Q: What does r²SCAN+rVV10 give for the reaction O-H* + O-SiF3* → (O)2SiF2* + HF (later ligand exchange; following O-H* + SiF4 → O-SiF3* + HF; the grafted Si is bonded to one O of the surface) on amorphous SiO2 with 4.1 OH groups per square nanometer (surface cell area 1.45 nm²) (remark: one patch of a glass that a learned potential made)?
A: The zero-point correction to the activation barrier is -0.05 eV and the zero-point correction to the reaction energy (to the separated products) is -0.09 eV.